First-principles data

formula; space group; case; theory; remark; density of states within about 0.2 eV of the Fermi level [states/eV per atom]
(100)-oriented ordered Sc₂S₀.₅Te₂.₅ surface; No. 12; 8.4 Å thick; LDA; -; 0.258
AuGa₂Sc₃; No. 123; -; r2SCAN; doubtful; 0.707
(0001)-oriented CrMo₂ surface; No. 164; 7.9 Å thick; r2SCAN; -; 0.836
MgZrRh; P4/nmm; (100) surface, 9.7 Å film; PBEsol; -; 0.646